First-principles data

Task: estimate the DFT (r2SCAN) result for a vacancy of Si next to interstitial O in diamond cubic Si (Fd-3m) (net spin 1 μB at charge +1 and 0 μB at charge 0) (remark: a lower electronic state was found; one charge would lose its carrier to a band; such barriers missed their lab check, and real ones can be far lower).
Answer: classical barrier for hole capture at charge state 0 (configuration-coordinate diagram) 0.14 eV

Task: estimate the DFT (r2SCAN) result for C in an interstitial position (C_i) in baddeleyite-type HfO2 (net spin 0 μB at charge +2 and 1 μB at charge +1) (remark: from an extrapolated curve; such barriers missed their lab check, and real ones can be far lower).
Answer: classical electron capture barrier at charge +2 from the configuration coordinate diagram 0.11 eV

Q: What does hybrid DFT (HSE06) give for the vacancy-vacancy pair (Vac_Si–Vac_N) in β-N4Si3 (P6_3/m) (on the N site with 3 Si neighbours at a mean 1.74 Å, net spin 1 μB at charge 0 and 0 μB at charge -1, in a metastable form at charge 0) (remark: from an extrapolated curve; such barriers missed their lab check, and real ones can be far lower)?
A: The classical barrier for hole capture at charge state -1 (configuration-coordinate diagram) is 0.07 eV.

Task: estimate the DFT (r2SCAN) result for the H-As pair (H_i–As_Si) in alpha-quartz O2Si (net spin 1 μB at charge -1 and 0 μB at charge -2, in a metastable form at charge -2) (remark: it has rearranged away from the named sites; one charge is never the lowest (negative U); the pair isn't bound at some charges; one vibration describes it poorly; one charge would lose its carrier to a band; such barriers missed their lab check, and real ones can be far lower).
Answer: classical electron capture barrier at charge -1 from the configuration coordinate diagram 0.46 eV and Marcus activation energy for electron capture by the defect in charge state -1 0.39 eV

Q: What does DD-r²SCAN give for Sb at the Ga position (Sb_Ga) in GaInO4Zn (P2/m) (with its cations ordered, net spin 0 μB at charge +2 and 1 μB at charge +1) (remark: one charge is never the lowest (negative U); from an extrapolated curve; such barriers missed their lab check, and real ones can be far lower)?
A: The classical electron capture barrier at charge +2 from the configuration coordinate diagram is 0.04 eV, the Marcus activation energy for electron capture by the defect in charge state +2 is 0.06 eV and the hole capture barrier from Marcus theory (initial charge state +1) is 0.75 eV.

Task: estimate the HISS result for the vacancy-Mg pair (Vac_C–Mg_Si) in 4H-CSi (P6_3mc) (on the hexagonal site of Si and the quasi-cubic site of C, net spin 1 μB at charge +1 and 0 μB at charge 0) (remark: from an extrapolated curve; such barriers missed their lab check, and real ones can be far lower).
Answer: classical barrier for hole capture at charge state 0 (configuration-coordinate diagram) 0.01 eV

Q: What does DFT (r2SCAN) give for Ir in an interstitial position (Ir_i) in GaN (net spin 0 μB at charge +3 and 1 μB at charge +2, in a metastable form at charge +2) (remark: one charge is never the lowest (negative U); the carrier changes its orbital on the way; from an extrapolated curve; such barriers missed their lab check, and real ones can be far lower)?
A: The classical electron capture barrier at charge +3 from the configuration coordinate diagram is 0.03 eV.

Task: estimate the DFT (r2SCAN) result for S at the O position (S_O) in alpha-Al2O3 (net spin 1 μB at charge +5 and 0 μB at charge +4) (remark: it has rearranged away from the named sites; an unsure charge correction; such barriers missed their lab check, and real ones can be far lower).
Answer: classical barrier for hole capture at charge state +4 (configuration-coordinate diagram) 0.22 eV and hole capture barrier from Marcus theory (initial charge state +4) 0.20 eV